We ran r2SCAN+rVV10 on RbAuSe [Cmcm, orthorhombic] and found that its density is 6.39 g/cc, its E_hull (compound itself excluded from the hull) is -43 meV/atom and its cohesion energy is 3.26 eV/atom.
We ran r2SCAN+rVV10 on K₃Fe₅S₉ [P3̄m1, trigonal] and found that its density is 3.24 g/cc, its E_hull (compound itself excluded from the hull) is 139 meV/atom, its cohesion energy is 4.00 eV/atom and its N(E_F) is 0.05 per eV per atom.